{"formula": "antipolar orthorhombic (Pbca) HfO2 with Al on 3.12% of the cation sites, Sc on 3.12% of the cation sites and compensating vacancies on 1.56% of the O sites", "case": "stress-free, one quasi-random Hf30AlScO63 cell", "xc": "r2SCAN+rVV10", "remark": "not checked against measurements", "energy relative to the polar Pca21 phase [meV per formula unit]": -15.8}
{"formula": "nonpolar orthorhombic Pbcn Hf₀.₅Zr₀.₅O₂ co-doped with 6.25% Ga on the cation sublattice and 3.12% F on the anion sublattice", "case": "stress-free, one quasi-random Hf15Zr15Ga2O62F2 cell", "xc": "DFT-r2SCAN", "remark": "not checked against measurements", "energy relative to the polar Pca21 phase [meV per formula unit]": 34.4}
{"formula": "antipolar o-HfO₂ (Pbca) doped with 3.12 cat.% Gd and with F on 1.56% of the anion sites", "case": "stress-free, one quasi-random Hf31GdO63F cell", "xc": "DFT-PBEsol", "remark": "not checked against measurements", "energy relative to the polar Pca21 phase [meV per formula unit]": -15.1}
{"formula": "(La, Al)-codoped Pbcn HfO₂ with 3.12% La and 3.12% Al on the cation sublattice and 1.56% compensating vacancies on the O sublattice", "case": "stress-free, one quasi-random Hf30LaAlO63 cell", "xc": "r2SCAN+rVV10", "remark": "not checked against measurements", "energy relative to the polar Pca21 phase [meV per formula unit]": 66.7}